Calculated properties

With B3LYP-D4/C-PCM with no outer waters, we obtain for Ni(H$_2$PO$_2$)(H$_2$O)$_5$⁺ (aq) (octahedral, triplet, ligand bound by 1 O; ligand, in any protonation state: hypophosphite) an interatomic distance from Ni to the ligand's O donor atom of 2.042 Å, a shortest Ni–O(aqua) bond length of 2.090 Å and a longest Ni–O(H2O) bond of 2.104 Å. With B3LYP-D4/C-PCM with no outer waters, we obtain for Ni(H$_3$SiO$_4$)(H$_2$O)$_5$⁺ (aq) (octahedral, triplet, ligand bound by 1 O, protonated at O ×3; ligand, in any protonation state: silicate) an interatomic distance from Ni to the ligand's O donor atom of 2.005 Å, a shortest Ni–O(aqua) bond length of 2.108 Å and a longest Ni–O(H2O) bond of 2.117 Å.